tetragonal Sr2GeO4 (I4/mmm) was studied in DFT-PBEsol, where its ΔHf equals -2.54 eV/atom.

orthorhombic TiNb2MoS8 (Imm2) was studied in rev-vdW-DF2, where its ΔHf equals -1.16 eV/atom.

rhombohedral GdNiIn4Ge2 (R-3m) was studied in MACE-MPA-0 (machine-learned potential), where its ΔHf equals -0.26 eV/atom.

tetragonal NdBiSbO4Br (I4/mmm) was studied in DFT-PBEsol, where its ΔHf equals -2.06 eV/atom.

Within rMS-RPBEl, tetragonal U2Fe2Ga (P4/mbm) (remark: doubtful: it includes the strain energy of another functional's geometry) is found to have a ΔHf of -0.07 eV/atom.

tetragonal Hf2FeCd (P4/mmm) was studied in DFT-PBEsol, where its ΔHf equals -0.17 eV/atom.

Within PET-OMAD-S (machine-learned potential), Zn3Hg5S8 (Pm) is found to have a ΔHf of -0.41 eV/atom.

Within DFT (r2SCAN), rhombohedral In3Ga4NAs6 (R3m) is found to have a ΔHf of -0.22 eV/atom.

trigonal HfV3Pb2C2 (P3m1) was studied in DFT (r2SCAN), where its ΔHf equals -0.37 eV/atom.

VRh7 (P-6m2) was studied in optB86b-vdW (remark: doubtful: it includes the strain energy of another functional's geometry), where its ΔHf equals -0.19 eV/atom.

cubic TiTaCr4 (F-43m) was studied in SevenNet-0 (machine-learned potential), where its ΔHf equals -0.24 eV/atom.

Within DFT (r2SCAN), tetragonal NaAgGa2Te4 (I-42m) is found to have a ΔHf of -0.47 eV/atom.

orthorhombic MgNi2Si2 (Cmcm) was studied in hybrid DFT (HSE06) (remark: doubtful: it includes the strain energy of another functional's geometry), where its ΔHf equals -0.44 eV/atom.

trigonal LiSmAg2P2 (P-3m1) was studied in DFT-PBEsol, where its ΔHf equals -0.67 eV/atom.

Within r2SCAN+D3(BJ), PNO2F6 (C2/m) (remark: doubtful: it includes the strain energy of another functional's geometry) is found to have a ΔHf of -1.92 eV/atom.

rhombohedral PdNi2Si4 (R-3m) was studied in MACE-MPA-0 (machine-learned potential), where its ΔHf equals -0.43 eV/atom.

Within DFT (LDA), tetragonal MgVIr4Ga2 (P4/mmm) is found to have a ΔHf of -0.43 eV/atom.

Within BEEF-vdW, tetragonal WCo4Al5 (P4/mmm) is found to have a ΔHf of -0.46 eV/atom.

tetragonal Ta5VAu2 (P-4m2) was studied in MS-B86bl (remark: doubtful: it includes the strain energy of another functional's geometry), where its ΔHf equals -0.13 eV/atom.

triclinic XeN2O4F2 (P-1) was studied in rVV10, where its ΔHf equals -0.41 eV/atom.

Within SevenNet-l3i5 (machine-learned potential), orthorhombic VFeCoRh (Pmmm) is found to have a ΔHf of -0.18 eV/atom.

rhombohedral Hg7S2Te5 (R3m) was studied in hybrid DFT (HSE06) (remark: doubtful: it includes the strain energy of another functional's geometry), where its ΔHf equals -0.22 eV/atom.

Within PET-OMat-S (machine-learned potential), CoAlSi (Pnma) is found to have a ΔHf of -0.48 eV/atom.

NiPt2PdSi4 (Pm) was studied in PET-OMat-S (machine-learned potential), where its ΔHf equals -0.57 eV/atom.